First-principles data

Formula  Space group  Theory  Remark  K<sub>0</sub> [GPa]
Cr<sub>2</sub>Co<sub>2</sub>NiPt<sub>3</sub>  Fmmm, #69  DFT-PBEsol  doubtful  232
CoAsO<sub>4</sub>  C2/m, #12  rVV10  -  80
BiTeS  C2/m, #12  DFT-PBEsol  doubtful: the k-mesh, or the interpolation on it, may be too coarse  34
Pt<sub>3</sub>AgO<sub>6</sub>  Cmmm, #65  MACE-MPA-0 (machine-learned potential)  -  165
MoPt<sub>8</sub>  I4/mmm, #139  MEAM (force field)  -  287
Co<sub>3</sub>Tl<sub>2</sub>O<sub>8</sub>  C2/m, #12  DFT-r2SCAN  -  174
CsHBr<sub>2</sub>  I4/mcm, #140  DFT-HSE06  -  9
Ba2AuP  Fm-3m  DFT-PBEsol  -  44
SnGePb5Si  P222  PET-OMAD-S (machine-learned potential)  -  37
Ca2Mn2P2N  C2/m  DFT-r2SCAN  -  100
YRhNiB<sub>2</sub>C  I-4m2, #119  DFT-PBEsol  -  214
Nb<sub>5</sub>Fe  Cmmm, #65  MEAM (force field)  -  174